Crystal; Space group; Case; Method; Calculated minimum vertical band gap [eV]
AlSc4N5; Immm, orthorhombic; -; HSE; 1.841
Mg2GeZnO4; Pmm2; on the lattice of Mg2SnZnO4; SCAN0; 4.247
Pb2CdS3; Immm, orthorhombic; +1.6% isotropic strain within the (001) plane; SCAN; 1.481
Ba3Sc2O6; I4/mmm; -; evGW@r2SCAN; 3.655